DFT results

compound	symmetry	method	remark	result
Ge2As2Te5	P-3m1, no. 164	r2SCAN+rVV10	has imaginary modes; without LO-TO splitting	highest phonon wavenumber at q = 0 (without LO–TO splitting) 193 cm^-1
YScO3	P63cm	r2SCAN meta-GGA	-	refractive index for light polarized perpendicular to the c axis 1.974; refractive index for polarisation parallel to the c-axis 2.029
Cd3(BO3)2	Pnnm, no. 58	r2SCAN meta-GGA	-	ion-clamped dielectric constant 3.51; ionic part of the relative permittivity 6.04; real part of the refractive index 1.87; birefringence 0.038; sub-bandgap reflectance 0.092; electronic polarisability 14.1 Å³ per formula unit
BaGe2	Pnma	r2SCAN meta-GGA	-	wavenumber ν̃ of the most intense IR line 96 cm^-1; intensity of the strongest infrared line 90.8 km/mol; ΣI_IR 346 km/mol; highest infrared-active longitudinal optical mode frequency 288 cm^-1